DFT results

Compound	Symmetry	System	Method	Remark	Hole effective mass (harmonic mean over directions) [m₀]
WMoSe4	Pmma	sheet, 3 layers	PBE+D3(BJ)	-	0.943
BiInF<sub>4</sub>	P2<sub>1</sub>	-	mBJ	-	2.056
1T-HfSe<sub>2</sub>	-	2D sheet, 1 layer	LDA	-	0.165
ordered Al<sub>0.5</sub>Ga<sub>0.5</sub>VSe<sub>4</sub>	C2	-	r2SCAN	doubtful	0.560
PbMgF<sub>4</sub>	P4/mmm	-	PBE	-	1.911
Ti<sub>3</sub>Sr<sub>2</sub>BaO<sub>9</sub>	P-3m1	-	PBEsol	-	1.139
Hf<sub>3</sub>SSe<sub>5</sub>	Cm	-	r2SCAN+D3(BJ)-ATM	-	0.341
SnSi3O8	C2/m	-	mBJ	-	1.583